compound  case  method  remark  O K-edge absorption cross section at the 1st of 2 peaks [Mb]  σ_peak (O K-edge, 2nd of 2 peaks) [Mb]
amorphous InGaZnO4 of low density (5.53 g/cm³)  O atom (neighbours Ga at 1.86 Å (which has 4 O), Zn at 1.94 Å (4 O), Zn at 2.06 Å (4 O), Zn at 2.09 Å (5 O); 2.32 Å from the defect) at an O vacancy (charge +2; the missing O was bonded to 1 In and 3 Zn; nearest metals Zn at 2.1 Å, In at 2.2 Å, Zn at 2.7 Å, Zn at 2.8 Å and Ga at 3.3 Å), 1 eV broadening, energy scale calibrated to ZnO's measured peak  LAK with a full core hole on r2SCAN geometries  not checked against measurements; a learned potential made the glass  1.15  0.51